Calculated properties

1. H4CuO2Cl2 (Pmna): r2SCAN+D3(BJ) max. atomic spin moment m_s 0.659 μB
2. Ag2Cr2Se6Ti (P-31m): DFT (r2SCAN) max. atomic spin moment m_s 2.864 μB
3. C30H15IN9 (P1), under 3 GPa: vdW-DF2 (remark: doubtful: the cell isn't fully relaxed) max. atomic spin moment m_s 0.015 μB
4. NiO (I4/mmm), ↑↑↓: DFT (LDA) max. atomic spin moment m_s 1.182 μB; vs measured: NiO (Fm-3m): ordered moment 2 μB (for Ni, bulk)
5. CoSnF6 (I4/m), spins alternating (110) planes: hybrid DFT (HSE06) max. atomic spin moment m_s 2.730 μB
6. PtU (Cmcm), +3.6% biaxial strain parallel to (001): DFT-PBEsol (remark: doubtful: a label or description may not fit the structure that was computed) max. atomic spin moment m_s 0.995 μB
7. ScAgCu2F8 (I-4): hybrid DFT (HSE06) max. atomic spin moment m_s 0.851 μB
8. FOTb (Cmme): PBEsol+U max. atomic spin moment m_s 5.885 μB
9. murdochite-type Mg6MnO8, ε = +1% along [001], all other strain components zero: DFT (r2SCAN) max. atomic spin moment m_s 2.667 μB
10. PrRbSe2 (R-3m), +0.8% biaxial strain parallel to (10-10): hybrid DFT (HSE06) max. atomic spin moment m_s 1.912 μB
11. VZrS2Se2 (P-3m1), at 3 GPa: LDA (VWN) max. atomic spin moment m_s 0.725 μB
12. KNi2IO6 (R3): hybrid DFT (HSE06) (remark: not the ground state) max. atomic spin moment m_s 1.776 μB